First-principles data

According to PET-OMat-S (machine-learned potential), NiPtAl5 (R3m) has an E$_f$ of -0.33 eV atom⁻¹.